Q: What does TASK give for indium monochloride (Cmcm)?
A: The computed smallest vertical gap minus fundamental gap at the TASK level is 0.06 eV.

Task: estimate the TASK result for sodium fluoride (P6₃/mmc).
Answer: computed smallest vertical gap minus fundamental gap at the TASK level 0.00 eV

Q: What does TASK give for SrSeCl (C2/m)?
A: The computed smallest vertical gap minus fundamental gap at the TASK level is 0.00 eV.

Task: estimate the TASK result for Fe₂TiSi (Fm3̄m).
Answer: computed smallest vertical gap minus fundamental gap at the TASK level 0.03 eV

Task: estimate the TASK result for ThPBr (Pmmn).
Answer: computed smallest vertical gap minus fundamental gap at the TASK level 0.04 eV

Task: estimate the TASK result for Li₂TiCl₆ (C2/m).
Answer: computed smallest vertical gap minus fundamental gap at the TASK level 0.05 eV

Q: What does TASK give for CdSnCl₆ (R3̄)?
A: The computed smallest vertical gap minus fundamental gap at the TASK level is 0.05 eV.

Task: estimate the TASK result for lanthanum sulfobromide (P2₁/c).
Answer: computed smallest vertical gap minus fundamental gap at the TASK level 0.02 eV